Computed values

When InAl<sub>2</sub>As<sub>3</sub> in P3m1 (-2% biaxial strain in the (0001) plane) is calculated with MACE-MPA-0 (machine-learned potential), the E(ε) − E(0) is 9.066 meV atom⁻¹ and the mean biaxial stress (tension positive) is -2.974 GPa.
When Na2FeO3 in Cmc21 (+1% biaxial strain in the (001) plane, other dimensions held) is calculated with PBEsol, the max. atomic spin moment m<sub>s</sub> is 2.617 μ_B, the E(ε) − E(0) is 0.931 meV atom⁻¹ and the mean biaxial stress (tension positive) is 1.293 GPa.
We ran WC on Cs<sub>2</sub>SnBr<sub>3</sub>I<sub>3</sub> in R3m and found that its electron effective mass m* is 0.28 mₑ.
We ran rev-vdW-DF2 on Ge4SSe2Te in Pm (+2.4% uniaxial strain along [100]) and found that its E(ε) − E(0) is 0.799 meV atom⁻¹ and its axial stress under uniaxial loading (tensile positive) is 0.460 GPa.
We ran HSE06@PBE on anti-CdCl2-type Cs<sub>2</sub>O in R-3m (+2.4% biaxial strain in the (0001) plane, other dimensions held) and found that its calculated energy band gap is 2.13 eV. Experiment gives Cs2O (R-3m) a band gap of 2.0 eV (n-type).
When B2 PdCu is calculated with r²SCAN+rVV10 (remark: doubtful), the DOS within ~0.2 eV of E<sub>F</sub> is 0.597 states/eV per atom.
We ran r2SCAN on ordered Sn<sub>0.25</sub>Si<sub>0.75</sub> in Pmma and found that its DOS within ~0.2 eV of E<sub>F</sub> is 0.090 states/eV per atom.
We ran GFN1-xTB (tight binding) on InAl<sub>2</sub>PAs<sub>2</sub> in Imm2 (-1.2% biaxial strain in the (010) plane) and found that its atomic volume is 22.6 Å3/atom.